Formula, Space group, Theory, Remark, E_form [eV per atom]
CaAgSeI, R-3m, LDA+SOC, doubtful: it includes the strain energy of another functional's geometry, -1.25